First-principles data

Within GGA-PBE, HfGeSi2O8 (R3m) is found to have a crystallographic density D$_{x}$ of 2.843 g/cc, a mean nearest-neighbour (NN) spacing of 1.657 Å, a lattice parameter a of 5.602 Å, a c lattice constant of 28.06 Å and a mean distance between the hafnium site and the 4 closest atoms of 1.919 Å. Within GGA-PBEsol, Nb3Ge (Pm-3m) is found to have a crystallographic density D$_{x}$ of 8.773 g/cc, a mean nearest-neighbour (NN) spacing of 2.865 Å, a lattice parameter a of 4.051 Å and a mean distance between the germanium site and the 12 closest atoms of 2.865 Å. Measurements on Nb3Ge (β-W type, Pm-3n) find a density of 8.47 g/cm³ (X-ray density).